First-principles data

Within r²SCAN+rVV10, partially F-substituted Si(100)-(2×1):Br (one Br per dimer atom, 5.1 Br nm⁻² exchanged for F) (simulation cell with a 1.18 nm² cross-section parallel to the surface) (remark: from a provisional projection) is found to have an initial mean ICOHP of intact Si–Si backbonds, surface Si later bonded to 1 added F of -5.28 eV and a mean ICOHP per intact Si–Si back bond in the modified surface, surface Si carrying 1 added F of -5.47 eV.